First-principles data

We ran the study of adsorption in HSE06 (starting from r2SCAN's structures) on Sr3Zr2O7(001) surface in I4/mmm and found that its adsorption energy E_ads of F at the HSE06 level is 0.74 eV.